Calculated properties

When tetragonal rubidium dibromoiodide (RbIBr₂) (#140) is calculated with r2SCAN+rVV10, the volume is 39 Å³/atom.
When Ruddlesden–Popper Cs₂SnI₂Cl₂ is calculated with r2SCAN+rVV10, the volume is 41 Å³/atom.